Calculated properties

At the r2SCAN+rVV10//rev-vdW-DF2 level, the reaction Ru(hfac)2(CO)2* → Ru(hfac)2(CO)* + CO* on Ru(0001) precovered with 0.6 hfac per nm² (1.59 nm² cell, hfac: hexafluoroacetylacetonate) (remark: the same calculation in rev-vdW-DF2 missed its lab check on clean surfaces' barriers; any barrier to entering the layer is left out) shows an apparent activation energy relative to the gas-phase reactant of -4.02 eV.
At the r2SCAN+rVV10//rev-vdW-DF2 level, the reaction Mo((CH3)3CN)2Cl2* → Mo(CH3C(CH2)(CH3)N)((CH3)3CN)Cl2* + H* on Mo(110) precovered with 9.1 NH per nm² (cell cross-section 1.75 nm^2) (remark: the same calculation in rev-vdW-DF2 missed its lab check on clean surfaces' barriers; the layer has a lower arrangement that the search missed; the layer rearranges into a higher form than its reference, and a lower one may exist) shows an apparent activation energy relative to the gas-phase reactant of -3.08 eV and a transition-state destabilization relative to the clean surface, both energies referenced to the gas (positive = less stable) of 2.31 eV.